Simulation summary

1. Pt3Fe2Ni2 in Imm2, orthorhombic, under an applied pressure of 15 GPa: HISS near-Fermi-level density of states (DOS, window half-width ≈ 0.2 eV) 0.266 states/eV per atom, spin polarisation in the vicinity of the Fermi level -20.82 %, highest spin magnetic moment among all atomic sites 3.346 Bohr magnetons
2. UAl3 in Pm-3m, +1.5% uniaxial strain along [001]: r²SCAN (remark: not the ground state) near-Fermi-level density of states (DOS, window half-width ≈ 0.2 eV) 0.654 states/eV per atom, spin polarisation in the vicinity of the Fermi level 39.02 %, highest spin magnetic moment among all atomic sites 2.237 Bohr magnetons, strain energy 2.006 meV atom⁻¹, σ_uniaxial (tensile > 0) 2.208 GPa